DFT results

HfZrO4 (P-1), Pb on Hf's site, an ordered alloy, in the growth that favours it most, with chemical potentials relative to the elements of -1.39 eV for Pb and -9.21 eV for Hf
functional: r2SCAN with HSE06 band edges
remark: not checked against measurements
defect formation energy at the valence band maximum (q = 0): 1.15 eV
defect formation energy at the valence band maximum (q = -1): 4.28 eV
defect formation energy at the valence band maximum (q = -2): 7.21 eV
defect formation energy at mid-gap: 1.15 eV

amorphous SiO2 with 4.1 OH per nm², reaction O-H* + RuCp2 → O-Ru(C5H5)* + CpH (RuCp2 = bis(cyclopentadienyl)ruthenium), 1.45 nm² cell, gas at 10 Pa
functional: transition-state theory on ωB97M-V//r2SCAN+rVV10
remark: r2SCAN+rVV10 missed its lab check on sticking probabilities; one patch of a glass that a learned potential made; the adsorbed and transition states count from slightly different forms of the surface; the reference surface relaxed to a lower form; the slab has a lower form
Arrhenius E_a of the reaction from the adsorbed state at 250 °C: 1.80 eV
log10(k/s⁻¹) from the adsorbed state at 250 °C: -5.4

non-crystalline InGaZnO4 formed by cooling at 3 kelvin per picosecond, O atom (bonded to 1 Ga and 3 Zn; 3.68 Å from the defect) at an O vacancy holding two H (charge 0; as two H on metals; the missing O was bonded to 2 In and 1 Zn; nearest metals In at 2.0 Å, In at 2.1 Å, Zn at 2.2 Å, Ga at 2.9 Å and Zn at 3.3 Å)
functional: LAK on r2SCAN geometries
remark: such values missed their lab check; a learned potential made the glass; the sign means little, as η is near 1
¹⁷O QCC (C_Q): 3.00 MHz

dissociation of adsorbed AlH into adsorbed Al and adsorbed H on Al/Sc-terminated Al3Sc(111)
functional: optB88-vdW//rev-vdW-DF2
remark: this method puts whole depositions too far uphill
surface reaction energy ΔE, each adsorbate in its own cell: -0.23 eV

thermal atomic layer deposition of Mo on Mo(321) from MoOCl4 and N2H4, with MoOCl4 dosed first, doses: 10 Pa for 2 s then 100 Pa for 10 s, with 5 s purges
functional: a mean-field microkinetic model on rev-vdW-DF2 (worse than guessing on published processes)
remark: this model missed its lab check; every site acts as a step edge in the model; saturation is unsure, as dense layers rebuild the surface; no growth of Mo, with solid MoCl2 favoured; that may be false, as this functional puts deposition too far uphill; not yet steady
net growth per cycle (GPC) of Mo at 100 °C: 0.00 atoms/nm²

adsorbate-free Si(001)-(2x1), band of the bend of SiH bonded to three Si (2 modes per cell) at the reacting site after the step SnH4(g) → SnH3* + H* (at the two atoms of one dimer (bare Si and bare Si)), supercell cross-section 2.4 nm²
functional: rev-vdW-DF2
remark: the product may have lower forms
intensity-weighted average harmonic wavenumber: 591 1/cm

monoclinic ZrO2(-111) hydroxylated to 4.5 bridged OH groups/nm², surface O atom (bonded to H and Zr; accepting an H bond from N; 0.4 Å above the adsorbate-free surface's top heavy atom) beside intact adsorbed SiMe3(NHSiMe3), coverage 0.75 × 10¹⁴ cm⁻²
functional: HSE06 ΔSCF on r2SCAN+rVV10 geometries
remark: its lab check passed, but had no case like this; a bond of the surface opens
binding energy E_b of the oxygen 1s level with respect to the vacuum level of the surface without adsorbates (calibrated to one measured line): 535.47 eV
ΔE_B(O 1s) relative to the substrate line: 0.84 eV

MoSi2 (#139), unsupported (001) film with a thickness of 0.39 nm, made, slab of 3 atomic layers cleaved to leave Si 1.29 Å above the underlying Mo plane on each face
functional: PBEsol + non-self-consistent spin-orbit coupling on rescaled r2SCAN geometries
remark: the relaxation wasn't fully converged; functionals differ widely on its moments; run without spin, though it may be magnetic
Fermi-level DOS per atom: 1.42 states/(eV atom)

vapor-phase conversion of Ni(PF3)3 into NiH(SiHCl2)(PF3)3 via SiH2Cl2 oxidative addition
functional: ωB97M-V//ωB97X-D3(BJ)
remark: this method missed its lab check on transition metals' reaction enthalpies; the bond is only partly broken in the product
enthalpy change from reactants to products at 298 K: -65.2 kJ mol⁻¹
ΔG_rxn (100 °C, 1 bar): 1.3 kJ mol⁻¹
ΔG_rxn (200 °C, 1 bar): 20.1 kJ mol⁻¹
ΔG_rxn (300 °C, 1 bar): 39.0 kJ mol⁻¹
ΔG_rxn (400 °C, 1 bar): 57.8 kJ mol⁻¹

ZnZr (#221)
functional: RPBE//rev-vdW-DF2
remark: not checked against measurements
enthalpy of formation: -0.27 eV/atom

a 5-atom Mn cluster on monolayer h-BN, lowest form found, unreacted with the surface
functional: PBEsol
remark: the same calculation in r2SCAN+rVV10 missed its lab check; the program warned about an electronic state; a cluster changed between flat and heaped in this method; the flat form may be barely stable, or a saddle; its magnetic state differs between methods
energy per atom to break the cluster up completely into isolated adatoms on the surface: 1.84 eV
energy cost of splitting off one atom as an isolated adatom: 3.68 eV
mean adsorption energy per atom relative to free atoms (positive = exothermic): 1.92 eV
ΔE of fission into supported clusters of size 3 and 2: 4.56 eV

amorphous 2:2:1 indium-gallium-zinc oxide, In atom (neighbours O at 2.10, 2.11, 2.15, 2.16, 2.29 and 2.41 Å; nearest metal In at 3.15 Å), pristine, quenched model 8
functional: LAK ΔSCF on r2SCAN geometries
remark: not checked against measurements; a learned potential made the glass
In 3d XPS binding energy shift vs. the mean over In atoms in the defect-free film: -0.21 eV

GeSi3 (P-4m2), O on Ge's site, an ordered alloy
functional: HSE06
remark: this method missed its lab check
acceptor ionization energy (1-/0): 0.78 eV
E_c − ε(1-/0): 0.14 eV

the gas-phase dissociation ZrF4(AsH3) → ZrF4 + AsH3
functional: B2GP-PLYP-D3(BJ)//ωB97X-D3(BJ)
remark: not checked against measurements
bond cleavage energy at 0 K: 0.40 eV

α-Al2O3, point defect Rh(i), charge +3, atom: Al with 6 O at 1.86 to 1.91 Å, 1 Rh at 2.25 Å and 1 Al at 2.30 Å, part of the defect
functional: r²SCAN
ground-state q_Bader(Al): 2.48 e
Δq_Bader(Al) relative to the pristine bulk: -0.03 e

Ge, interstitial hydrogen diffusion, path: the lowest for long-range travel, charge -1
functional: r²SCAN
remark: this method missed its lab check
lowest principal value of the migration dipole tensor, P_saddle − ⟨P_ground⟩ with the ground state averaged over its orientations (positive when it dilates the lattice): -3.2 eV
middle eigenvalue of ΔP = P_saddle − ⟨P_ground state⟩, with ⟨ ⟩ the average over orientations (positive for lattice expansion): 1.9 eV
maximum eigenvalue of the elastic dipole difference P_saddle − ⟨P_gs⟩, with ⟨ ⟩ the average over orientations (positive = expansive): 1.9 eV

a single Ge adatom on graphene
functional: transition-state theory on PBEsol with r2SCAN+rVV10's prefactor
remark: the same calculation in r2SCAN+rVV10 missed its lab check on barriers; only a scale, as the barrier is under 3 kT
single-path hopping rate in the most favourable direction at 25 °C: 1.1e+11 s⁻¹
single-path hopping rate in the most favourable direction at 100 °C: 1.5e+11 s⁻¹
single-path hopping rate in the most favourable direction at 250 °C: 2.2e+11 s⁻¹
single-path hopping rate in the most favourable direction at 400 °C: 2.7e+11 s⁻¹

TiN (Fm-3m), V on Ti's site at the top of the slip by 1/2[1-10] on (110)
functional: RPBE on r2SCAN geometries
remark: not checked against measurements; this method finds another magnetic state
segregation energy at the site closest to the fault plane (negative = bound): -0.238 eV

aqueous cleavage of the Si-O bond of SiH2(OH)-OSiH3 (a cluster model of hydrogen silsesquioxane) by water (helped by H3PO4), associative attack at 1 molar etchant, with 3 more water molecules included explicitly
functional: LC-ωPBE-D3(BJ)/SMD//B3LYP-D4
remark: this method missed its lab check
Gibbs free energy barrier at 25 °C (largest rise from the reactants or any preceding minimum): 69.3 kJ mol⁻¹
log10 of the pseudo-first-order Eyring rate constant per bond in s⁻¹ at 25 °C and 1 mol/L etchant: 0.7

Cl/Rh(100) (fcc Rh) at 4.3 Cl atoms/nm² after random deposition and annealing, averaged over 2 independent structures, in-plane cell area 116 Å²
functional: r²SCAN
mean Rh–Cl bond distance across the interface between added atoms and substrate: 2.51 Å

CNH2* → NH2* + C* on Ni(111)
functional: harmonic transition-state theory on rev-vdW-DF2
remark: this method missed its lab check on barriers
log10 of the forward rate constant in s⁻¹ at 200 °C: -7.2
log10 of the forward rate constant in s⁻¹ at 300 °C: -3.8
log10 of the forward rate constant in s⁻¹ at 400 °C: -1.4
log10(k_rev/s⁻¹) at 300 °C, per site at unit coverages: 2.9

Nb(CH2)(CH3) adsorbate on NbSi2(10-12), Si-terminated
functional: rev-vdW-DF2
nearest surface Si distance from adsorbate Nb: 2.52 Å
shortest bond from adsorbate Nb to surface Nb: 3.14 Å
nearest surface Si distance from adsorbate C: 1.89 Å
nearest surface Nb distance from adsorbate C: 2.42 Å
d_max(Nb-C) within the adsorbate: 2.36 Å
Nb–H bond distance in the adsorbate: 2.23 Å

gaseous Zn(CH2Ph)Cl⁺, doublet, cation of: (benzyl)chlorozinc
functional: ωB97X-D3(BJ)
q_Hirshfeld(Zn): 0.62 e
Hirshfeld charge on the benzyl ligand: 0.60 e
q_Hirshfeld(Cl): -0.22 e
spin population (Hirshfeld) of the zinc atom: 0.10
Hirshfeld spin population on the benzyl ligand: 0.89
spin population (Hirshfeld) of the chlorine atom: 0.02

gas-phase dissociative ionization e⁻ + GeCl4(py) → GeCl4 + pyridine⁺ + 2 e⁻, py: pyridine
functional: PBE0-D3(BJ)//ωB97X-D3(BJ)
remark: not checked against measurements
minimum energy thermochemically required for the reaction at 0 K: 9.11 eV